First-principles data

Ga3As2Sb (P3m1) was studied in PBEsol, where its volume per atom equals 24.9 Å3/atom.
Pd4ZrSi (P-6) was studied in r²SCAN, where its enthalpy of formation equals -0.63 eV per atom.
Within PBE, the (111) surface of L12 LaTl3 (Pm-3m) (11.1 Å film) is found to have a density of states within about 0.2 eV of the Fermi energy of 0.712 states/eV per atom.
Within PBEsol, InGaNAs(11-20) (P3m1) (3.8 Å thick) is found to have an ionization energy of 5.37 eV.